Calculated properties

KPt₂Se₃ (space group R3̄m)
functional: r2SCAN
volume per atom: 26 Å3/atom

AsNi₂ (space group Cmc2₁)
functional: r2SCAN
volume per atom: 12 Å3/atom

CdHgSe₂ (space group I4̄2d)
functional: PBE
volume per atom: 30 Å3/atom

HfNi₄P₂ (space group P4₂/mnm)
functional: r2SCAN
volume per atom: 12 Å3/atom

BaN₂Ti (space group P4/nmm)
functional: r2SCAN
volume per atom: 16 Å3/atom

Cl₆ReTl (space group P4₂/mmc)
functional: r2SCAN+rVV10
volume per atom: 28 Å3/atom

BRh₆Ti₂ (space group Fm3̄m)
functional: PBE
volume per atom: 14 Å3/atom

FeMoO₄ (space group P4̄2₁m)
functional: r2SCAN+U
volume per atom: 11 Å3/atom

(C₄H₆O₄)(Br₂) (space group P1̄)
functional: r2SCAN+D4
volume per atom: 13 Å3/atom

URhIn4Ga (space group P4/mmm)
functional: r2SCAN
volume per atom: 22 Å3/atom

PtSnY₂ (space group Pmn2₁)
functional: r2SCAN
volume per atom: 25 Å3/atom

AlBi₂GaO₆ (space group Cm)
functional: r2SCAN+rVV10
volume per atom: 12 Å3/atom